DFT results

Task: estimate the HSE06 hybrid DFT result for the Be–Ca complex (Be_Al–Ca_Al) in wurtzite aluminum nitride (charge -1, spin 1/2, about C1 symmetry, nucleus: N with 4 Al at 1.86 to 1.90 Å, 2.82 Å from the atom with the most spin).
Answer: nitrogen-14 hyperfine interaction tensor eigenvalue closest to zero 0.39 MHz, nitrogen-14 hyperfine interaction tensor eigenvalue with the middle absolute value 0.39 MHz, ¹⁴N hyperfine A-tensor eigenvalue with the largest absolute value 5.74 MHz and core spin-polarisation contribution to the ¹⁴N Fermi contact term -1.59 MHz

Task: estimate the r2SCAN meta-GGA result for an Ag substitutional on Al in AlOs (space group Pm-3m, cubic).
Answer: net Bader charge of silver -0.06 e, Ag site moment, m(Ag) 0 μB, relaxation volume ΔV_rel 4.0 Å³, shortest Ag-Os interatomic distance 2.63 angstrom and shortest Ag-Al interatomic distance 3.00 angstrom

Q: What does RPBE ΔSCF on r2SCAN+rVV10 geometries give for a surface Ru atom (bonded to 9 Ru, and to 2 C of the adsorbate; 0.1 Å above the adsorbate-free surface's top heavy atom; one of 2 alike) beside intact adsorbed ZrCp(NMe2)3 on clean Ru(0001) (coverage 0.99 × 10¹⁴ cm⁻²) (remark: its lab check passed, but had no case like this; partly dissociated, with a bond stretched by over 18%)?
A: The Ru 3d5/2 core-level binding energy relative to EF (calibrated against one experimental peak) is 279.73 eV and the Ru 3d5/2 BE shift from the substrate signal is -0.27 eV.

Q: What does HSE06 hybrid DFT give for a Re substitutional on Si in quartz (silica) (space group P3221, trigonal) (charge 0, spin 1/2, about C2 symmetry, nucleus: O with 2 Si at 1.61 to 1.62 Å, 3.47 Å from the atom with the most spin, mean of 2 alike)?
A: The ¹⁷O A_iso is -0.52 MHz, the ¹⁷O anisotropic HFCC A_aniso (A∥ = A_iso + 2A_aniso) is -0.29 MHz, the ¹⁷O quadrupole coupling constant is -5.50 MHz, the quadrupolar asymmetry parameter ηQ is 0.22, the net unpaired spin inside the atomic Voronoi polyhedron is 0.000 electrons and the l = 1 component of the spin population in the atom's PAW sphere is 0.001 electrons.

Task: estimate the r2SCAN meta-GGA result for an ordered alloy with Y substituting for 1 of 16 Mo atoms in molybdenum (space group Im-3m, cubic) (Mo15Y (Pm-3m), neutral cell, [100] uniaxial tension with lateral and shear stresses relaxed).
Answer: dilatation at 15% applied strain in tension 5.8 % and dilatation at 17.5% applied strain in tension 6.2 %

Task: estimate the detailed balance with unit sticking on optB88-vdW//rev-vdW-DF2 result for CH3CHO adsorbed on Al/Ru-terminated RuAl(110) (remark: the same calculation in rev-vdW-DF2 missed its lab check on binding energies).
Answer: log₁₀ of the desorption rate coefficient in s⁻¹ at 200 °C 2.2, log₁₀ of the desorption rate coefficient in s⁻¹ at 300 °C 4.9 and log₁₀ of the desorption rate coefficient in s⁻¹ at 400 °C 6.8

Q: What does r2SCAN+rVV10 give for one H2 molecule on free-standing monolayer 1H-MoSe2 with a vacancy of one Mo and three of its Se neighbours (cut from the upper face) (dissociatively chemisorbed) (remark: the defect has reconstructed, with an atom moved to another site; one such state, which may not be the lowest)?
A: The total spin magnetic moment is 0.00 μB.

Task: estimate the r2SCAN+rVV10//rev-vdW-DF2 result for the reaction CH3CH(CH2)CH3* → CH3C(CH2)CH3* + H* on Al/Cu-terminated θ-CuAl2(101) (remark: not checked against measurements).
Answer: ΔE of reaction with adsorbates at infinite separation 0.52 eV

Task: estimate the r2SCAN + T-matrix and Boltzmann transport result for a Cu interstitial defect in diamond (carbon) (neutral charge state, 1 unpaired electron, defect concentration 1 × 10²⁰ cm⁻³) (remark: this method missed its lab check; leaves out scattering by the defect's spin or reorientation; rough, as its electronic state depends on the k-points; rough, as an atom is too loosely held to be harmonic; the force constants are rough).
Answer: mean defect scattering rate of 4 THz phonons 4.9 ns⁻¹, mean defect scattering rate of 6 THz phonons 370 ns⁻¹, mean defect scattering rate of 8 THz phonons 320 ns⁻¹, mean defect scattering rate of 12 THz phonons 160 ns⁻¹, mean defect scattering rate of 16 THz phonons 210 ns⁻¹ and mean defect scattering rate of 24 THz phonons 170 ns⁻¹

Q: What does HSE06 hybrid DFT give for the Ga–Sc complex (Ga_Zr–Sc_Zr) in baddeleyite (zirconia) (charge -1, spin 1/2, about C1 symmetry, nucleus: Zr with 7 O at 2.05 to 2.29 Å, 4.75 Å from the atom with the most spin) (remark: this charge is never the stable one; the isotropic part lacks core polarization)?
A: The ⁹¹Zr dipolar hyperfine term T (A∥ = a_iso + 2T) is -0.59 MHz.

Q: What does PBEsol (partly with r2SCAN force constants) + T-matrix give for a Bi substitutional on Si in zinc-blende GeSi (space group F-43m, cubic) (ordered structure, +1 charge state) (remark: not checked against measurements; from a small supercell, whose images affect the defect strongly; the real, disordered material conducts heat much less well)?
A: The lowest phonon scattering resonance frequency (sharp or broad) from phase-shift analysis is 1.6 THz.

Task: estimate the r2SCAN-D4//ωB97X-D3(BJ) result for neutral loss of N2 on electron ionization of gaseous Fe(CO)4(N2) (products: Fe(CO)4⁺ + N2 + 2 e⁻) (remark: the double hybrid and the other functionals disagree; a ground state's spin is unsure).
Answer: reaction threshold energy from thermochemistry at 0 K 8.46 eV